{"compound": "TiN(100) (clean surface)", "system": "C atom (bonded to 2 C and S) of intact adsorbed PhSH, coverage 0.86 per nm²", "method": "PBEsol ΔSCF on r2SCAN+rVV10 geometries", "remark": "not checked against measurements", "core-level C 1s binding-energy shift (relative to C bonded to 2 C and S in gaseous PhSH, after adding the adsorbate-free surface's work function) [eV]": -2.60}